Q: What does ωB97M-V on a saddle from the learned potential OrbMol-v2 give for CuCl + CH3OH → CuH(CH3O)Cl (gas phase, oxidative addition) (remark: not checked against measurements; DFT didn't confirm this saddle)?
A: The electronic energy of the singlet transition state relative to the separated reactants is 132.8 kJ mol⁻¹.

Q: What does PW6B95-D3(BJ) on a saddle from the learned potential OrbMol-v2 give for the ligand-exchange pathway from RuOF4 + AlCl3 to RuOClF3 + AlCl2F in the gas phase (remark: not checked against measurements; DFT didn't confirm this saddle)?
A: The Eel(TS) − Eel(separated reactants) for singlet step 1 of 2 is -71.3 kJ mol⁻¹.

Task: estimate the ωB97M-V on a saddle from the learned potential OrbMol-v2 result for the gas-phase reaction SiCl(CH3)3 + Si(OCH3)(OSiH3)3 → Si(CH3)3(OSi(OSiH3)3) + CH3Cl (second reactant: a molecular model of a methoxy group; surface modeled: silica) (remark: not checked against measurements; DFT didn't confirm this saddle).
Answer: Eel(TS) − Eel(separated reactants) for singlet step 1 of 2 105.0 kJ mol⁻¹

Q: What does PBE0-D3(BJ) on a saddle from the learned potential OrbMol-v2 give for CuCl + H2O → CuH(OH)Cl (gas phase, oxidative addition) (remark: not checked against measurements; DFT didn't confirm this saddle)?
A: The electronic energy of the singlet transition state relative to the separated reactants is 118.1 kJ mol⁻¹.

Task: estimate the r2SCAN-D4 on a saddle from the learned potential OrbMol-v2 result for the gas-phase abstraction SiH3N(CH3)2 + Cl → SiH2N(CH3)2 + HCl (remark: not checked against measurements; DFT didn't confirm this saddle).
Answer: TS electronic energy relative to isolated reactants (doublet surface) -2.6 kJ mol⁻¹

Q: What does PBE0-D3(BJ) on a saddle from the learned potential OrbMol-v2 give for Ir(CH2CHCH2)(CO)3 + Si2H6 → Ir(SiH3)(CO)3 + SiH3CH2CHCH2 (silylation, gas phase) (remark: not checked against measurements; DFT didn't confirm this saddle)?
A: The Eel(TS) − Eel(separated reactants) for singlet step 1 of 2 is 69.7 kJ mol⁻¹.

Q: What does ωB97M-V on a saddle from the learned potential OrbMol-v2 give for the gas-phase oxidative addition Ru(C2H5)Cp(CO) + H2 → RuH2(C2H5)Cp(CO) (remark: not checked against measurements; DFT didn't confirm this saddle)?
A: The Eel(TS) − Eel(separated reactants) for singlet step 2 of 2 is -52.4 kJ mol⁻¹.

Task: estimate the PW6B95-D3(BJ) on a saddle from the learned potential OrbMol-v2 result for the gas-phase abstraction NbI5 + H → NbI4 + HI (remark: not checked against measurements; DFT didn't confirm this saddle).
Answer: TS electronic energy relative to isolated reactants (doublet surface) 5.2 kJ mol⁻¹

Task: estimate the r2SCAN-D4 on a saddle from the learned potential OrbMol-v2 result for SiH3N(CH3)2 + SiHCl3 → SiH3SiCl3 + HN(CH3)2 (silylation, gas phase) (remark: not checked against measurements; DFT didn't confirm this saddle).
Answer: Eel(TS) − Eel(separated reactants) for singlet step 2 of 2 98.1 kJ mol⁻¹

Q: What does ωB97M-V on a saddle from the learned potential OrbMol-v2 give for the ligand-exchange pathway from PtCl2(CO)2 + Si2H6 to PtHCl(CO)2 + SiH3SiH2Cl in the gas phase (remark: not checked against measurements; DFT didn't confirm this saddle)?
A: The electronic energy of the singlet transition state relative to the separated reactants is 82.7 kJ mol⁻¹.

Task: estimate the PBE0-D3(BJ) on a saddle from the learned potential OrbMol-v2 result for the gas-phase oxidative addition Cu(hfac) + H2 → CuH2(hfac) (hfac: hexafluoroacetylacetonate) (remark: not checked against measurements; DFT didn't confirm this saddle).
Answer: transition-state electronic energy relative to the separated reactants (triplet path, step 2 of 2) 274.4 kJ/mol

Task: estimate the ωB97M-V on a saddle from the learned potential OrbMol-v2 result for the gas-phase protolysis IrF6 + N2H4 → Ir(NH2NH)F5 + HF (remark: not checked against measurements; DFT didn't confirm this saddle; strong spin-orbit coupling is left out).
Answer: transition-state electronic energy relative to the separated reactants (doublet path, step 2 of 2) -90.0 kJ/mol